Simulation summary

* Y₂O₃(111) (bixbyite, hydroxylated, bridging OH: 3.1 nm⁻²), surface Y atom (bonded to 5 O, and to O of the adsorbate; 1.2 Å below the adsorbate-free surface's top heavy atom) beside the adsorbed product of the step OH* + CF3COOH → O2CCF3* + H2O, coverage 0.52 per nm²: PBEsol ΔSCF on r2SCAN+rVV10 geometries (remark: its lab check passed, but had no case like this; its calibration, in a metal, may not carry over; the product may have lower forms; less sure for a transition metal in a compound) E_B(Y 3d5/2) (adsorbate-free surface E_vac = 0, calibrated to one experimental line) 160.47 eV